At the HSE06 ΔSCF on r²SCAN+rVV10 geometries level, a surface Ga atom (bonded to 4 O, and to O of the adsorbate; 2.7 Å below the adsorbate-free surface's top heavy atom) beside the adsorbed product of the step O-MoO2Cl* + H2O → O-MoO2(OH)* + HCl (earlier: MoO2Cl2 binds at O-H and loses Cl as HCl) on amorphous InGaZnO4 with 6.9 OH per nm² (coverage 0.86 per nm²) (remark: its lab check passed, but had no case like this; one small patch, and a learned potential made the glass; the surface is metastable, as it has a lower form; the product may have lower forms) shows a core-level Ga 2p3/2 binding-energy shift (relative to the substrate's own line) of 0.44 eV.